formula & system & functional & remark & result \\
\hline
B_C–H complex near the interface between SiO$_{2}$ and the polar faces of 4H-SiC & 1.3 Å from the SiO$_{2}$/4H-SiC(0001) Si-face interface (interface 1), on the 4H-SiC side & r²SCAN & one site in one model; its depth differs with its charge; this method missed its lab check & O-H bond length, charge state 0 1.007 Å; ω$_{e}$ of the O-H stretch, charge state 0 2922 cm⁻¹; anharmonic O–H stretching frequency, charge state 0 2460 cm⁻¹; harmonic vibrational frequency of the O-D stretch, charge 0 2128 cm⁻¹; anharmonic O-deuterium stretching vibrational frequency in the 0 charge state 1893 cm⁻¹ \\
Zn vacancy with added 2 H near the interface of amorphous Al2O3 on ZnO(11-20) & 2.3 Å deep in ZnO, measured from interface 1 & r²SCAN & one site in one model; this method missed its lab check & O-H bond length, charge state 0 0.974 Å; ω$_{e}$ of the O-H stretch, charge state 0 3626 cm⁻¹; anharmonic O–H stretching frequency, charge state 0 3438 cm⁻¹; harmonic vibrational frequency of the O-D stretch, charge 0 2640 cm⁻¹; anharmonic O-deuterium stretching vibrational frequency in the 0 charge state 2540 cm⁻¹ \\
an O dangling bond (backed by one Si) with added H near the interface of amorphous SiO2 on monolayer MoS2 & 0.7 Å into the amorphous SiO2 from interface 2 & r²SCAN+rVV10 & one site in one model; this method missed its lab check & O-H bond length, charge state 0 0.963 Å; ω$_{e}$ of the O-H stretch, charge state 0 3757 cm⁻¹; anharmonic O–H stretching frequency, charge state 0 3556 cm⁻¹; harmonic vibrational frequency of the O-D stretch, charge 0 2735 cm⁻¹; anharmonic O-deuterium stretching vibrational frequency in the 0 charge state 2628 cm⁻¹ \\
an O vacancy with added 2 H near the interface of HfO2 on Si(001) & 6.5 Å into the amorphous HfO2 from interface 1, the upper (001) face of Si against HfO2 & r²SCAN & one site in one model; this method missed its lab check & O-H bond length, charge state +2 0.981 Å; ω$_{e}$ of the O-H stretch, charge state +2 3456 cm⁻¹; anharmonic O–H stretching frequency, charge state +2 3201 cm⁻¹; harmonic vibrational frequency of the O-D stretch, charge +2 2516 cm⁻¹; anharmonic O-deuterium stretching vibrational frequency in the +2 charge state 2382 cm⁻¹ \\
Si dangling bond with N, N, O back bonds plus an extra OH, near the interface of Si$_{2}$N$_{2}$O and Si(001) & within non-crystalline Si$_{2}$N$_{2}$O, 3.4 Å from interface no. 2 & r²SCAN & one site in one model; the passivant also bonds to other atoms; this method missed its lab check & O-H bond length, charge state 0 0.967 Å; ω$_{e}$ of the O-H stretch, charge state 0 3711 cm⁻¹; anharmonic O–H stretching frequency, charge state 0 3522 cm⁻¹; harmonic vibrational frequency of the O-D stretch, charge 0 2701 cm⁻¹; anharmonic O-deuterium stretching vibrational frequency in the 0 charge state 2601 cm⁻¹ \\
V_O–2H complex near the o-Hf$_{0.5}$Zr$_{0.5}$O$_{2}$(100)/a-SiO$_{2}$ interface & within non-crystalline SiO$_{2}$, 1.9 Å from interface no. 1 & r²SCAN & one site in one model; the passivant doesn't stay bonded at the defect; this method missed its lab check & O-H bond length, charge state +2 0.973 Å; ω$_{e}$ of the O-H stretch, charge state +2 3624 cm⁻¹; anharmonic O–H stretching frequency, charge state +2 3432 cm⁻¹; harmonic vibrational frequency of the O-D stretch, charge +2 2638 cm⁻¹; anharmonic O-deuterium stretching vibrational frequency in the +2 charge state 2536 cm⁻¹ \\